Calculated properties

[r²SCAN] a-InGaZnO4, In atom (bonded to 5 O; to 6 O without the defect; 2.29 Å from the defect) at an O vacancy (charge 0; the missing O was bonded to 3 In and 1 Zn; nearest metals Zn at 1.6 Å, In at 1.6 Å, In at 2.3 Å, In at 2.5 Å and Ga at 3.6 Å) (remark: not checked against measurements; a learned potential made the glass; with the core hole its sign may differ): In 1s BE shift (initial state only) vs. mean In BE of the defect-free film = 0.39 eV, initial-state In 1s core-level binding energy shift relative to the same atom in the defect-free structure = 0.42 eV